First-principles data

Crystal & Case & Functional & Remark & Energy change on moving the solute from a substitutional site in bulk Rh to the segregation site [eV] \\
\hline
Ti segregated at the Σ7 (321)[-111] symmetric tilt grain boundary in fcc Rh & substituting on the most open Rh site, one solute atom per 0.81 nm² & r2SCAN & this method missed its lab check & -0.01 \\